Computed values

PBEsol run on YBi [Fm-3m], same cell size and shape as YSb finished: bulk modulus K = 76 GPa
SevenNet-l3i5 (machine-learned potential) run on RuIrCo [P3m1] finished: cell volume per atom = 13.4 Å^3/atom
PBE+D3 run on monoclinic InSe finished: computed minimum vertical band gap = 1.009 eV [experiment: InSe (rhombohedral, R3m): smallest direct gap 1.35 eV]
r2SCAN run on SnGe11 [P3m1] finished: cell volume per atom = 23.8 Å^3/atom
r2SCAN run on BaAg2O2 [I41/amd] finished: density = 6.898 g/cm^3, mean nearest-neighbour distance = 2.178 Å, lattice parameter along the a axis = 5.856 Å, cell length c = 10.81 Å, average distance from the Ba site to its 2 nearest neighbors = 2.581 Å
LDA run on Al2B2N3Sb [Amm2], at 6 GPa finished: cell volume per atom = 12.8 Å^3/atom
PBE run on Al2O3 [R3m], +0.8% uniaxial strain parallel to [0001] finished: lattice parameter along the a axis = 3.031 Å, cell length c = 17.64 Å, density = 3.619 g/cm^3, mean nearest-neighbour distance = 1.885 Å, minimum first-shell distance around Al = 1.750 Å, maximum first-shell bond length around aluminum = 2.008 Å [experiment: unstrained Al2O3 (phase not stated): density 3.97 g/cm³ (fibre)]
r2SCAN run on MgSnN2 [P3m1] finished: formation energy per atom = -0.37 eV atom⁻¹
r2SCAN+D3(BJ) run on WAsI [Pm], -4.5% biaxial strain in the (001) plane finished: lattice strain perpendicular to the (001) planes = 2.156 %
LDA run on NaSrSn2O6 [Cmmm] finished: formation energy per atom = -2.11 eV atom⁻¹
Tersoff (force field) run on 4H-SiC, (0001) biaxial strain, ε∥ = +3.6%, ε⊥ = 0 finished: E_strain = 46.87 meV atom⁻¹, avg. in-plane stress (+ = tension) = 18.62 GPa
MACE-MPA-0+D3(BJ) (machine-learned potential) run on Hf2SSe3 [P3m1] finished: cell volume per atom = 23.3 Å^3/atom
LDA run on Hf2ZrS2Se4, free-standing 2D crystal, uniaxial strain of +1.5% in the sheet plane, transverse to the shortest primitive vector finished: mh* (harmonic average over directions) = 0.191 mₑ
PBEsol run on As2Se5 [Fdd2], same cell size and shape as P2Se5 finished: computed minimum vertical band gap = 0.605 eV
WC run on Sn3Zn3As4 [P-42m], P = 2 GPa (remark: doubtful) finished: mean density of states in a window of roughly ±0.2 eV centred on EF = 0.265 states/eV per atom
LDA run on TiF2Br2 [Cmmm], +1% biaxial strain parallel to (010) finished: cell volume per atom = 23.2 Å^3/atom